First-principles data

Crystal  Symmetry  Case  Functional  Remark  Result
Ba2O8Si3  P21  (001) biaxial strain, ε = +0.75%  GW (G0W0@PBEsol)  -  theoretical band gap 6.7 eV
Al2Ga2S5Se  C2  -  PBEsol  -  electron effective mass 0.43 electron masses
Bi2O8PtZn  P2/m  -  PET-OMat-S (machine-learned potential)  without LO-TO splitting  highest zone-center phonon 628 cm⁻¹
Ru3Co2Al5  R-3m  at 3 GPa  PBEsol  -  reflectance at 589 nm 48.27 %; refractive index at 589 nm 2.927; extinction coefficient at 589 nm 2.685; refractive index at 193 nm 2.520; extinction coefficient at 193 nm 1.788
RhSn2  I4/mcm  -  LAK  -  density of states within about 0.2 eV of the Fermi level 0.383 states/eV per atom
Al2MgO4 spinel  -  -  r2SCAN-L  -  median energy of the optical transitions 13.28 eV
TaNb2MoW12  Fmmm  -  r2SCAN  -  density of states within about 0.4 eV of the Fermi level 0.400 states/eV per atom
O1-NiO2  -  +1.12% [11-20]/[1-100] shear strain  r2SCAN+D3(BJ)  doubtful  electron effective mass 0.79 electron masses
C2PbSi  Pmm2  at 1.5 GPa  r2SCAN+rVV10  -  longest distance from Pb to its first shell of neighbours 2.665 Å; change in volume -2.809 %
Cs3PS2Se  Cc  -  PET-MAD-S 1.6 (machine-learned potential)  -  formation energy -1.1 eV per atom
Al6Nb  C2/m  uniaxial ε_[001] = +1.6%, ε⊥ = 0  r2SCAN  -  mean distance to the nearest neighbour 2.779 Å; shortest distance from Nb to its first shell of neighbours 2.823 Å; longest distance from Nb to its first shell of neighbours 2.876 Å
CSi5Sn4  R3m  at 1.5 GPa  PBEsol  -  density of states within about 0.2 eV of the Fermi level 0.104 states/eV per atom
MgSc2SnO6  R3  -  PBEsol  -  lattice constant a 5.296 Å; lattice constant c 14.18 Å; density 4.758 g/cm³; mean distance to the nearest neighbour 2.049 Å
Ag2GaInO4  P-31m  -  MACE-MPA-0 (machine-learned potential)  -  shear modulus (Hill average) 40.70 GPa; Young's modulus (Hill average) 109.1 GPa; highest zone-centre vibration of the computed cell 598.7 cm⁻¹; energy relative to the P-3m1 order -22.77 meV/atom; Poisson's ratio (Hill average) 0.340; longitudinal speed of sound in a polycrystal 4.919 km/s
Al3Co6Hf2Mo  P4/mmm  (001) biaxial strain, ε = +2.4%  PBEsol  -  lattice constant a 3.056 Å; lattice constant c 17.08 Å; density 9.239 g/cm³; mean distance to the nearest neighbour 2.573 Å; shortest distance from Mo to its first shell of neighbours 2.573 Å; longest distance from Mo to its first shell of neighbours 3.056 Å
NaLi2MoO4  I-42m  on the lattice of NaLi2CrO4  PBEsol+DMFT  -  largest lasting moment of a d shell in the paramagnet 0.846 μB; largest instantaneous moment of a d shell 1.637 μB